We ran r²SCAN+rVV10 on a free-standing ZrO2 slab (parent phase: polar orthorhombic Pca21, orientation: (110), cation layers: 8) (bare 1×2 slab, polar axis along c) (remark: not checked against measurements; the k-mesh can miss a band edge) and found that its electron affinity (from the bulk band edge, mean of both faces) is 1.72 eV.

We ran r²SCAN+rVV10 on a free-standing (112) film of 8 cation layers cut from anatase (I41/amd) TiO2 (bare) (remark: not checked against measurements; the k-mesh can miss a band edge) and found that its electron affinity (from the bulk band edge, mean of both faces) is 5.63 eV.

We ran one-shot HSE06 on r²SCAN+rVV10 orbitals and geometries on an m-Hf0.5Zr0.5O2 (101) slab in vacuum (P21/c, 8 cation layers) (bare, with alternating planes of hafnium and zirconium) (remark: not checked against measurements; the k-mesh can miss a band edge) and found that its electron affinity (from the bulk band edge, mean of both faces) is 1.52 eV.

We ran r²SCAN+rVV10 on a free-standing (011) film of 7 cation layers cut from non-polar orthorhombic (Pbcn) HfO2 (indexed on a 4.9 × 5.7 × 5.2 Å cell, bare) (remark: not checked against measurements; the k-mesh can miss a band edge) and found that its electron affinity (from the bulk band edge, mean of both faces) is 2.59 eV.

We ran one-shot HSE06 on r²SCAN+rVV10 orbitals and geometries on a free-standing (0001) film of 6 cation layers cut from α (corundum, R-3c) Ga2O3 (indexed on a 5.0 × 5.0 × 13.4 Å cell, with 2 H2O taken up on each face per 22 Å² cell) (remark: not checked against measurements; some molecules are loosely bound and turn easily; sensitive to the arrangement of H; the k-mesh can miss a band edge) and found that its electron affinity (from the bulk band edge, mean of both faces) is 3.60 eV.

When a freestanding (100)-oriented film of θ-phase Al2O3 (C2/m, 3 cation layers thick) (clean slab, indexed to a 11.8 × 2.9 × 5.6 Å bulk cell) is calculated with one-shot HSE06 on r²SCAN+rVV10 orbitals and geometries (remark: not checked against measurements; the k-mesh can miss a band edge), the electron affinity (from the bulk band edge, face with the higher vacuum level) is 3.93 eV and the electron affinity (from the bulk band edge, face with the lower vacuum level) is 1.29 eV.

We ran r²SCAN+rVV10 on a freestanding rutile-type SnO2 (P42/mnm) nanosheet with (001) faces and a thickness of 8 cation layers (without adsorbed species) (remark: not checked against measurements; the k-mesh can miss a band edge) and found that its electron affinity (from the bulk band edge, mean of both faces) is 4.91 eV.

We ran one-shot HSE06 on r²SCAN+rVV10 orbitals and geometries on a free-standing (10-10) film of 4 cation layers cut from wurtzite (P63mc) AlN (bare) (remark: not checked against measurements; the k-mesh can miss a band edge) and found that its electron affinity (from the bulk band edge, mean of both faces) is 1.25 eV.